Calculated properties

compound & symmetry & case & functional & remark & result \\
\hline
Ga$_2$Al$_6$N$_7$P & P3m1 & - & HISS & - & density of states within about 0.4 eV of the Fermi level 0.036 states/eV per atom \\
NbFeIr2 & P4/mmm & - & DFT-PBEsol & - & density of states within about 0.4 eV of the Fermi level 0.771 states/eV per atom; spin polarisation near the Fermi level -29.84 %; largest spin moment on one atom 1.220 μB \\
CuGePSe & R3m & substitutional As on the Se site, 1 of 13 replaced & DFT-r2SCAN & - & density of states within about 0.4 eV of the Fermi level 0.196 states/eV per atom \\
YbCoIn$_5$ & P4/mmm & neutral Co vacancy, 28 atoms/cell & r2SCAN+rVV10 & doubtful: the average over energy may be far from the value at the Fermi level itself, and can even change the other way & density of states within about 0.4 eV of the Fermi level 1.395 states/eV per atom \\
RhZn$_7$ & Fm$\bar{3}$m & - & vdW-DF-cx & - & density of states within about 0.4 eV of the Fermi level 0.335 states/eV per atom \\
LaCu$_{10}$In & Pmmm & substitutional Pd on the Cu site (site 3 of 5), 1 of 20 replaced & r2SCAN+rVV10 & - & density of states within about 0.4 eV of the Fermi level 0.386 states/eV per atom \\
Sn2Se3 & R-3m & neutral Sn interstitial, 35-atom cell & rSCAN & - & density of states within about 0.4 eV of the Fermi level 0.422 states/eV per atom \\
B2 VRu & - & - & AM05 & - & density of states within about 0.4 eV of the Fermi level 1.694 states/eV per atom \\
Hf$_2$ZrIrAu$_2$Al$_3$ & Amm2 & neutral Hf antisite on the Al site (site 2 of 2), 36 atoms/cell & DFT-HSE06 & - & density of states within about 0.4 eV of the Fermi level 0.365 states/eV per atom \\
Y2HfN3 & I4/mmm & - & optB88-vdW & - & density of states within about 0.4 eV of the Fermi level 0.181 states/eV per atom \\
CaPdCuGa & R3m & neutral Pd-on-Ca antisite, 32-atom cell & DFT-r2SCAN & - & density of states within about 0.4 eV of the Fermi level 0.398 states/eV per atom \\
Co$_2$HfSi$_2$ & I4/mmm & substitutional Ir on the Hf site, 1 of 5 replaced & DFT-PBEsol & - & density of states within about 0.4 eV of the Fermi level 0.570 states/eV per atom \\
Ti$_2$Fe$_3$Ge$_2$ & R3m & neutral Ge self-interstitial, 28 atoms/cell & DFT-PBEsol & - & density of states within about 0.4 eV of the Fermi level 0.732 states/eV per atom; net spin moment of the cell 0.000 μB; largest spin moment on one atom 0.000 μB \\
Y$_5$CuTe$_4$ & I4/m & substitutional Au on the Cu site, 1 of 4 replaced & r2SCAN+SOC & - & density of states within about 0.4 eV of the Fermi level 0.499 states/eV per atom \\
YZrCo2 & P4/mmm & Hf substituting for Zr, 1 in 8 & r2SCAN+rVV10 & - & density of states within about 0.4 eV of the Fermi level 0.466 states/eV per atom; spin polarisation near the Fermi level 36.70 %; net spin moment of the cell 10.88 μB; largest spin moment on one atom 1.323 μB \\
Hf$_5$Si$_4$ & P$\bar{3}$1m & - & DFT-PBEsol & - & density of states within about 0.4 eV of the Fermi level 0.447 states/eV per atom \\
V3RuRh4 & Amm2 & neutral Ru vacancy, 32-atom cell & DFT-r2SCAN & - & density of states within about 0.4 eV of the Fermi level 0.857 states/eV per atom; spin polarisation near the Fermi level 10.11 %; net spin moment of the cell 9.617 μB; largest spin moment on one atom 1.159 μB \\
Ru4Zn2SnGe & P4/mmm & neutral Zn vacancy (14-fold site), 32-atom cell & DFT-HSE06 & - & density of states within about 0.4 eV of the Fermi level 0.836 states/eV per atom \\
Th$_2$Pd$_2$In & P4/mbm & neutral Th antisite on the Pd site, 30 atoms/cell & DFT-HSE06 & - & density of states within about 0.4 eV of the Fermi level 0.566 states/eV per atom \\
Hf$_5$Ga$_2$C$_3$ & C2/m & substitutional P on the C site (site 2 of 2), 1 of 9 replaced & DFT-PBEsol & - & density of states within about 0.4 eV of the Fermi level 0.286 states/eV per atom \\
Mg5AgSn4 & P4/mmm & - & N12 & doubtful & density of states within about 0.4 eV of the Fermi level 0.436 states/eV per atom \\
Nb3Se2 & I4/mmm & - & MS2 & - & density of states within about 0.4 eV of the Fermi level 0.513 states/eV per atom \\
Y$_3$ScIr$_4$ & P4/mmm & neutral Sc vacancy, 32 atoms/cell & DFT-r2SCAN & doubtful & density of states within about 0.4 eV of the Fermi level 0.352 states/eV per atom \\
CaPtSiGe$_2$ & I4mm & substitutional La on the Ca site, x_La = 20% & r2SCAN+D3(BJ)-ATM & - & density of states within about 0.4 eV of the Fermi level 0.293 states/eV per atom \\
Pd$_4$Au$_3$In$_2$ & C2/m & neutral In vacancy, 36 atoms/cell & DFT-HSE06 & doubtful & density of states within about 0.4 eV of the Fermi level 0.301 states/eV per atom \\
Ag3Au & Pmmn & - & SG4 & - & density of states within about 0.4 eV of the Fermi level 0.282 states/eV per atom \\
Ba$_2$Pt$_6$SnGe & C2/m & - & DFT-PBEsol & - & density of states within about 0.4 eV of the Fermi level 0.346 states/eV per atom \\
NbRh$_3$ & Pm$\bar{3}$m & substitutional Si on the Rh site, x_Si = 8.33% & DFT-PBEsol & - & density of states within about 0.4 eV of the Fermi level 0.471 states/eV per atom \\
Zr$_5$CdPb$_3$ & P6$_3$/mcm & - & BEEF-vdW & - & density of states within about 0.4 eV of the Fermi level 0.817 states/eV per atom \\
A15 Nb3Ge & Pm-3n & - & r2SCAN+SOC & - & density of states within about 0.4 eV of the Fermi level 1.031 states/eV per atom \\
LuCo$_3$B$_2$ & P6/mmm & neutral interstitial H, 36 atoms/cell & DFT-HSE06 & - & density of states within about 0.4 eV of the Fermi level 0.241 states/eV per atom \\
TiCo$_7$ & Fm$\bar{3}$m & neutral Ti vacancy, 32 atoms/cell & r2SCAN+rVV10 & doubtful & density of states within about 0.4 eV of the Fermi level 0.752 states/eV per atom; spin polarisation near the Fermi level -62.08 %; net spin moment of the cell 45.03 μB; largest spin moment on one atom 2.018 μB \\